DFT results

formula  symmetry  method  formation energy from the elements [eV/atom]
LaTh  P4/mmm  r2SCAN  0.1